DFT results

gaseous TiCl4(NMe3)⁻ (doublet, anion of: tetrachloro(trimethylamine)titanium) was studied in ωB97X-D3(BJ), where its zero-point energy equals 3.516 eV.

the scission of the Si–O bond in the borosilicate glass model cluster Si(OH)3-OB(OH)2 by aqueous HF2⁻ (associative pathway, 3 additional explicit waters, etchant concentration 1 mol/L) was studied in ωB97M-V/SMD//B3LYP-D4 (remark: this method missed its lab check), where its Gibbs energy of the reactant complex relative to the separated reactants (25 °C) equals 5.2 kJ/mol, its Gibbs energy of the first transition state relative to the separated reactants (Si-F forms, 25 °C) equals 30.5 kJ/mol, its Gibbs energy of the first intermediate relative to the separated reactants (adduct, 25 °C) equals 20.0 kJ/mol, its Gibbs energy of the second transition state relative to the separated reactants (H transfer, 25 °C) equals 34.2 kJ/mol, its Gibbs energy of the second intermediate relative to the separated reactants (adduct, 25 °C) equals 24.5 kJ/mol and its Gibbs energy of the third transition state relative to the separated reactants (Si-O breaks, 25 °C) equals 33.6 kJ/mol.

F at the coincidence interface of Ir(111) with TiN(001) (one solute atom per 1.02 nm², matched at 16:11 surface cells, rotated by 4.3°, TiN strained by 3.6% and 0.3%) was studied in RPBE (remark: the same calculation in r2SCAN missed its lab check; an idealized interface, with no sites tried inside the TiN), where its Rice-Wang change in the work of separation per solute atom (negative if embrittling) (solute on the Ir fracture surface) equals -1.77 eV.

Within r2SCAN, the exchange of a host Zr atom with a neighboring Zr vacancy in tetragonal Al3Zr [I4/mmm, tetragonal] (ZrAl3-type (D0_23), jump distance 4.09 Å, fractional displacement (0, 0, -0.24)) (remark: not checked against measurements; may depend on the cell's size; the crystal distorts easily, so it may depend on the cell; another atom leaves its site on the way) is found to have an energy barrier of 5.94 eV.

C at the 52.2° Σ75 (3 -4 0)/(2 -11 10) asymmetric GB in bcc Mo (lowest-energy configuration found, 2.69 solute atoms/nm²) was studied in r2SCAN (remark: not checked against measurements), where its segregation energy from its most stable site in bulk Mo (negative if bound) (mean per solute atom) equals -2.17 eV.

The reaction Si-H* + Si2H6 → Si-SiH3* + SiH4 on Si(110), with one H on each top Si atom (1.25 nm² cell) was studied in r²SCAN+rVV10 (remark: not checked against measurements), where its reaction energy (from the separated reactants to the adsorbed products) equals -0.34 eV, its reaction energy (from the separated reactants to the separated products) equals -0.20 eV and its desorption energy of the gaseous product equals 0.14 eV.

MoCl5 adsorbed on a full inhibitor layer of dichlorodimethylsilane (bound by SiMe2Cl2 + H* → SiC2H6Cl* + HCl; 2.6 per nm²), less one molecule per cell, on a-Si3N4 with 4.3 NH2/nm² and 4.3 NH/nm² (cell footprint 1.16 nm², gas pressure set to 10 Pa) was studied in transition-state theory on optB88-vdW//r²SCAN+rVV10 (remark: not checked against measurements; one patch of a glass that a learned potential made; the slab has a lower form; with estimated vibrations), where its log10 of the equilibrium fractional coverage by the intact molecule, ignoring reactions (400 °C) equals -5.3.

An H atom (neighbours Ga at 1.66 Å (which has 3 O), In at 2.04 Å (4 O); nearest O at 2.69 and 2.80 Å) at an O vacancy holding two H (charge +2; as one H on metal and a hydroxyl; the missing O was bonded to 1 In, 1 Ga and 1 Zn; nearest metals In at 2.0 Å, Ga at 2.0 Å, Zn at 2.5 Å, Zn at 2.9 Å and Ga at 2.9 Å) in melt-quenched amorphous InGaZnO4 (quench rate 3 K/ps) was studied in LAK on r²SCAN geometries (remark: such values missed their lab check, which had only other elements; a learned potential made the glass), where its quadrupole coupling C_Q of ²H equals 0.081 MHz and its field-gradient asymmetry η equals 0.04.

Within PBE0-D3(BJ) on r²SCAN+rVV10 geometries, the reaction Si-O + H2S → Si-SH + H-O of one molecule with one Si-O bond in organosilicate glass (SiCOH) with two methyl groups to three Si (modelled as Si27C18O45H54) (at one 1.64 Å bond picked for a low product, with the attacked Si bonded to 3 O and 1 C, and the leaving O to 2 Si at an angle of 134° to the bond) (remark: the glass is a bond-switching model) is found to have a calculated gap of the cell at Γ (before the molecule comes) of 7.88 eV, a calculated gap of the cell at Γ (with the molecule beside it, before it reacts) of 6.78 eV, a calculated gap of the cell at Γ (at the transition state) of 6.15 eV and a calculated gap of the cell at Γ (in the product) of 6.86 eV.

The etch step *TaOF2 + *F → TaOF3(g) (the Ta is an adatom, and takes F from the terrace) on F-covered Ta(110) (3.3 F atoms per nm² on the terrace) (surface unit cell of 1.23 nm²) was studied in RPBE//r²SCAN+rVV10 (remark: not checked against measurements; its electronic state is in doubt), where its reaction energy (to the separated products) equals 1.94 eV, its reaction energy (to the adsorbed products, before desorption) equals 0.49 eV and its reaction energy (to the adsorbed product in its lowest form found) equals 0.13 eV.

Within HSE06 on r²SCAN geometries, an O atom (bonded to 1 In and 2 Ga; 3.38 Å from the defect) at interstitial H (charge +1; as a hydroxyl; nearest metals Ga at 2.3 Å, Zn at 2.4 Å, Ga at 2.7 Å, Zn at 2.9 Å and Ga at 3.6 Å) in a-In–Ga–Zn–O with cation ratio In:Ga:Zn = 1:1:2 (remark: such values missed their lab check; a learned potential made the glass) is found to have a quadrupole coupling C_Q of ¹⁷O of 6.12 MHz.

Within r2SCAN, Be on Si's site in α-quartz SiO2 [P3221] (net spin 1 μB at charge +1 and 0 μB at charge 0) (remark: the same atoms are lower as another defect; the spin is unsure; such values missed their lab check) is found to have an effective phonon energy (charge +1, along the +1/0 configuration coordinate) of 25 meV, a relaxation energy (charge 0, from the geometry of charge +1) of 0.98 eV, a Huang Rhys factor (charge 0, from the geometry of charge +1) of 23, an effective phonon energy (charge 0, along the +1/0 configuration coordinate) of 32 meV and an emission width at 0 K (electron capture at charge +1) of 0.62 eV.

Within transition-state theory on ωB97M-V//r²SCAN+rVV10, the reaction [C2H3O2]* + Ru(tmm)(CO)3 → [C2H3O2]Ru(tmm)(CO)2* + CO (Ru(tmm)(CO)3 = tricarbonyl(trimethylenemethane)ruthenium) at a full inhibitor layer of acetic acid (bound by AcOH + OH* → C2H3O2* + H2O; 6.7 per nm²), less one molecule per cell, on a-HfO2 slab with 6.7 surface OH per nm² (cell footprint 1.19 nm², gas pressure set to 10 Pa) (remark: not checked against measurements; an unconfirmed saddle; one patch of a glass that a learned potential made; with estimated vibrations) is found to have a log10 of the net rate per site in s⁻¹, ignoring competing reactions (150 °C) of -14.0, a log10 of the net rate per site in s⁻¹, ignoring competing reactions (250 °C) of -11.4 and a log10 of the net rate per site in s⁻¹, ignoring competing reactions (350 °C) of -9.6.

Within rev-vdW-DF2, cyclic surface species [C(CH2CH3)(SiCl2)CHCHCHCH] on the Si termination of NiSi2(111) is found to have a shortest bond from adsorbate Si to surface Si of 2.31 Å, a shortest bond from adsorbate C to surface Si of 2.01 Å, a longest C-C bond length within the adsorbate of 1.60 Å, a C-Si bond length within the adsorbate of 1.91 Å and a longest Si-Cl bond length within the adsorbate of 2.10 Å.

the reaction (CF3)2CHOH(g) + e⁻ → CF3CHCF3(g) + OH⁻(g) (parent molecule: hexafluoroisopropanol) was studied in ωB97M-V//ωB97X-D3(BJ) (remark: not checked against measurements), where its thermochemical threshold energy at 0 K equals 2.36 eV.

the reaction Si3H8* + Br* → SiH3SiH2SiH2* + HBr* on Si-terminated tetragonal MoSi2(112) was studied in rev-vdW-DF2, where its Si-H distance in the transition state (breaking bond) equals 1.80 Å, its H-Br distance in the transition state (forming bond) equals 1.84 Å, its magnitude of the transition state's imaginary frequency (rigid slab) equals 675 cm-1, its net Bader charge on the adsorbate in the transition state equals -0.36 e and its zero-point correction to the forward barrier equals -0.11 eV.

N on O's site next to Si on Al's site in alpha-Al2O3 [R-3c] (charge 0) was studied in r2SCAN (remark: such values missed their lab check), where its initial-state O 1s binding-energy shift from the perfect crystal (one atom 3.3 Å from the defect's centre) equals -0.19 eV and its initial-state O 1s binding-energy shift from the perfect crystal (one atom 3.5 Å from the defect's centre) equals -0.19 eV.

Within r2SCAN, crystalline InGaZnO4 (R3m) at a substitutional Ta doping level of 3.1×10²¹/cm³ (In-site fraction 25%) (crystal with separate Ga and Zn layers, neutral dopants in a periodic supercell, undoped r2SCAN lattice parameters, without SOC) (remark: not checked against measurements) is found to have a calculated band gap of the undoped host of 1.748 eV.

B2H6 adsorbed on clean Si0.5Ge0.5(100)-p(2×2) with buckled dimers (1.22 nm² surface unit cell) was studied in transition-state theory on HSE06-D3(BJ)//r²SCAN+rVV10 (remark: not checked against measurements; one random arrangement of the alloy), where its Arrhenius activation energy of molecular desorption (250 °C) equals 0.41 eV, its log10 of the rate constant of molecular desorption in s⁻¹ (150 °C) equals 10.4, its log10 of the rate constant of molecular desorption in s⁻¹ (250 °C) equals 11.4, its log10 of the rate constant of molecular desorption in s⁻¹ (350 °C) equals 12.0 and its log10 of the rate constant of molecular desorption in s⁻¹ (450 °C) equals 12.4.

Within r²SCAN+rVV10, a C atom (in C6H15O3Si; bonded to 2 H, O and C; C-O 1.45 Å, C-C 1.51 Å) of reacted Si(OEt)4 (split into C6H15O3Si (on Ir and O) and C2H5O (on Ir)) on Ir(111) surface with a 1/4 ML (2×2) oxygen overlayer in fcc hollow sites (surface coverage 0.98 nm⁻²) (remark: other products may be lower) is found to have a shortest bond length C-H of 1.09 Å, a longest bond length C-H of 1.10 Å and a height above the adsorbate-free surface's top heavy atom of 1.8 Å.

Within B3LYP-D4/C-PCM with 12 explicit outer waters, aqueous [Ru(NH3)3(OH)(H2O)2]⁺ (octahedral, singlet) is found to have a mean bond length from Ru to ammonia of 2.137 Å, a mean bond length from Ru to hydroxide of 2.131 Å, a mean bond length from Ru to water of 2.206 Å, a number of hydrogen bonds donated to the outer waters of 8 and a number of hydrogen bonds accepted from the outer waters of 4.

CH3C(O)O adsorbed on Cu(111) was studied in RPBE//rev-vdW-DF2 (remark: the same calculation in rev-vdW-DF2 missed its lab check), where its formation energy (against CH4(g), H2O(g) and H2(g)) equals 2.70 eV.

the reaction Ru(cymene)(tmm)(g) + 28 N2O(g) → Ru(s) + 14 CO2(g) + 10 H2(g) + 28 N2(g) (cymene: p-cymene, tmm: trimethylenemethane) was studied in rev-vdW-DF2 (remark: this method missed its lab check, putting depositions too far uphill), where its electronic reaction energy equals -62.26 eV, its reaction free energy with each gas at 1 bar (200 °C) equals -80.58 eV, its reaction free energy with each gas at 1 bar (300 °C) equals -83.76 eV and its reaction free energy with each gas at 1 bar (400 °C) equals -87.01 eV.

gaseous WO(OH) (name: hydroxooxotungsten) was studied in PBE0-D3(BJ)//ωB97X-D3(BJ) (remark: not checked against measurements; a ground state's spin is unsure), where its adiabatic electron affinity equals 1.25 eV and its anion vertical detachment energy equals 1.35 eV.

Within r²SCAN+rVV10 on rescaled r²SCAN geometries, interstitial B in Ti [P63/mmc] (under 1 bar each of B2H6 and H2, if no compound forms) (remark: the same calculation in r2SCAN missed its lab check on heats of solution; beyond the dilute limit, so only a formal value) is found to have a log10 of the solubility in B atoms per host atom (100 °C) of 12.6, a log10 of the solubility in B atoms per host atom (400 °C) of 9.3 and a log10 of the solubility in B atoms per host atom (800 °C) of 7.9.

Within r2SCAN, polar orthorhombic HfO2 with Ce substituting for 6.25% of the cations ((001) film, +1% biaxial strain, Hf30Ce2O64 SQS cell, single domain, axis 1 = long axis, axis 3 ∥ P (fluorite reference)) (remark: not checked against measurements) is found to have a piezoelectric constant e33 of -1.69 C/m², a piezoelectric constant e31 of -2.49 C/m², a piezoelectric constant e32 of -1.63 C/m², a piezoelectric constant e15 of -0.43 C/m² and a piezoelectric constant e24 of 0.53 C/m².

Within r²SCAN+rVV10 + transition-state theory with a kT/h prefactor, Si4O5N2/Si(001) interface with a nearby oxygen vacancy (0.3 Å into the amorphous Si4O5N2 from interface 1, total charge 0, reaction: Si-Si + NH3 → Si-NH2 + H-Si) (remark: one path at one site in one model; an end point may not be fully relaxed; more than one step, with one saddle converged; not checked against measurements) is found to have a log10 of the zero-point-corrected forward rate per second (at 125 °C) of -10.5, a log10 of the zero-point-corrected forward rate per second (at 400 °C) of -0.7, a log10 of the zero-point-corrected reverse rate per second (at 125 °C) of -20.6 and a log10 of the zero-point-corrected reverse rate per second (at 400 °C) of -6.7.

wurtzite GaN doped with 25% Er on the cation sites (unstressed single-domain crystal, disorder represented by a single Ga36Er12N48 quasirandom cell) was studied in HSE06 (remark: not checked against measurements), where its elastic constant C11 equals 271 GPa, its elastic constant C12 equals 129 GPa, its elastic constant C13 equals 114 GPa, its elastic constant C33 equals 253 GPa and its elastic constant C44 equals 75 GPa.

gaseous FeO⁺ (sextet, cation of: iron monoxide) was studied in ωB97X-D3(BJ), where its Fe-O distance equals 1.623 Å.

Within r²SCAN+rVV10, Sn-substituted perovskite CaTiO3 (5 Sn on Ti sites per 8 formula units) (single SQS, zero stress, space group P1, pseudocubic axes with a ≤ b ≤ c) (remark: this method missed its lab check) is found to have a soft-mode frequency along a of 127 cm-1, a soft-mode frequency along b of 223 cm-1, a soft-mode frequency along c of 221 cm-1, a soft-mode share of the ionic permittivity along a of 0.13, a soft-mode share of the ionic permittivity along b of 0.06 and a soft-mode share of the ionic permittivity along c of 0.08.

Within RPBE on r²SCAN geometries, Au_i in amorphous Ru37Ta37N26 (optimized from starting points in the largest free-volume pockets, avg. over sites) (remark: the same calculation in r2SCAN missed its lab check; a learned potential made the glass; single hops understate the barrier to diffusion) is found to have a barrier of the easiest single hop of 1.36 eV and a solution energy at the easiest hop's saddle (against bulk Au) of 2.84 eV.

Within PBEsol, As_i migration in alpha-quartz GeO2 [P3121, trigonal] (path: the lowest for long-range travel along one line, charge +3) (remark: not checked against measurements) is found to have a migration barrier of 0.79 eV.